DFT results

When HfGe2 (space group Cmcm) is calculated with isotropic Eliashberg theory in PBEsol, the T_c (isotropic Migdal–Eliashberg) is 0.0 K. In experiments on it, the superconducting temperature is 2.2 K.